Computed values

Within r2SCAN+rVV10, BiAlSe2 (space group R-3m, no. 166) is found to have a ħω_p (intraband, unscreened) of 4.60 eV, a lowest bare plasma energy over all polarisations of 0.72 eV, a lowest plasmon energy ħω_pl of 1.73 eV, an onset of interband transitions of 1.21 eV, a width of the transparency window above the plasmon of 0.00 eV and a total solar absorptance of an opaque surface of 50 %. NiSi3P2 (space group P1) was studied in DFT-r2SCAN, where its ΔHf equals -0.2 eV per atom. CaPtBi (space group F-43m) was studied in r2SCAN+rVV10, where its bulk modulus equals 76 GPa. MgNiRh2 (space group P4/mmm, no. 123) was studied in DFT-r2SCAN, where its lightness in the CIE L*a*b* color space equals 85, its CIE 1976 a* coordinate equals 2, its CIE 1976 b* coordinate equals 2 and its colour coordinate C* (CIELAB) equals 3.